crystal & case & theory & remark & result \\
\hline
Σ19 (532)[-111] symmetric tilt grain boundary in CsCl-type RhAl & - & LAK + Landauer transport & the same calculation in r2SCAN missed its lab check on pure metals' clean boundaries & resistance-area product 3.56 fΩ m²; average probability of electron reflection 59.5 %; Landauer–Büttiker conductance per unit area 0.1669 ×10¹⁵ S/m² \\
anatase TiO2 with 1 Ta for Ti and 1 N for O in 8 formula units & lowest arrangement found, stress-free, space group Cm, the ideal anatase cell's axes a ≤ b, single domain at 0 K and fixed strain & DFT-PBEsol & the same calculation in r2SCAN+rVV10 missed its lab check & secant permittivity along b between ±1 MV/cm 72.7; P$_{ind}$ along b (E = 1 MV/cm, stiffer sense) 6.32 μC/cm2; ESD at 1 MV/cm along b (stiffer bias polarity) 3.10 J/cm³; induced polarisation along the b axis at 1 MV/cm (softer polarity) 6.37 μC/cm2; energy stored per unit volume in a 1 MV/cm field along the softer of the ±b directions 3.12 J/cm³ \\